Computed values

Calculations on a free-standing 2D crystal of BiSbSe2Te (two layers, parallel, Se over Bi) with r²SCAN+rVV10 yield a valence band maximum below the vacuum level of 5.7 eV.
With r²SCAN+D4, we obtain for a free-standing 2D crystal of BiSbTe3 (two layers, parallel, Te over Sb) (remark: doubtful) a valence band maximum below the vacuum level of 4.9 eV.
Calculations on a free-standing 2D crystal of MoS2 (two layers, turned 180°, S over a hollow) with MS2 yield a valence band maximum below the vacuum level of 5.6 eV.
Calculations on a free-standing 2D crystal of InSe (two layers, parallel, Se over Se) with PBE+D3(BJ) yield a valence band maximum below the vacuum level of 5.7 eV.
With LDA, we obtain for a sheet of GaTe (two layers, turned 180°, Te over Ga) a valence band maximum below the vacuum level of 5.1 eV.
With HSE06@PBE, we obtain for a free-standing 2D crystal of InGaSeTe (remark: doubtful) a valence band maximum below the vacuum level of 5.8 eV.
With LDA, we obtain for a free-standing 2D crystal of WTe2 a valence band maximum below the vacuum level of 5.0 eV.
Calculations on a free-standing 2D crystal of WO2 with PBE0@PBE yield a valence band maximum below the vacuum level of 7.1 eV.
Calculations on a free-standing 2D crystal of WSSe (two layers, parallel, Se over a hollow) with PBE+D3(BJ) (remark: doubtful) yield a valence band maximum below the vacuum level of 5.6 eV.
Calculations on a free-standing 2D crystal of GeSe2 (two layers, parallel, Se over a deeper Se) with r²SCAN+D3(BJ) yield a valence band maximum below the vacuum level of 5.9 eV.
Calculations on a free-standing 2D crystal of Ga2SeS (two layers, parallel, S over Ga) with rSCAN (remark: doubtful) yield a valence band maximum below the vacuum level of 5.8 eV.
With vdW-DF2, we obtain for a sheet of InGaSSe (two layers, parallel, S over Se) (remark: doubtful) a valence band maximum below the vacuum level of 5.7 eV.